DFT results

We ran r2SCAN on Ta3GeC2 in No. 194 and found that its formation energy is -0.55 eV per atom.